DFT results

## HgCdSeTe in P3m1, trigonal, +2.4% axial strain along [11̄00] at fixed cross-section
r2SCAN meta-GGA results
average nearest-neighbor distance ⟨dNN⟩: 2.754 Å
shortest Cd–X distance (X in the first shell): 2.730 Å
distance from Cd to its farthest first-shell neighbor: 2.876 Å

## CuInSbSe₄ in Imma, orthorhombic
DFT (PBEsol) results
mean density of states in a window of roughly ±0.4 eV centred on EF: 0.383 states/eV per atom
Hill-averaged shear modulus GH: 19.76 GPa
VRH Young's modulus: 53.88 GPa
Poisson's ratio (Voigt–Reuss–Hill average): 0.364
polycrystalline longitudinal sound velocity: 3.899 km/s
shear sound speed (polycrystalline): 1.804 km/s

## Hf₂V₃Rh in R3̄m, rhombohedral, biaxial ε∥ = +0.5%, (0001) plane
PET-OMAD-S (machine-learned potential) results
volume: 15.8 Å³/atom

## Co₃Pt₅ in Pmm2, orthorhombic
MS0 results
mean density of states in a window of roughly ±0.2 eV centred on EF: 0.869 states/eV per atom
spin polarization near the Fermi level: -9.92 %
largest local spin magnetic moment μ_spin: 2.094 Bohr magnetons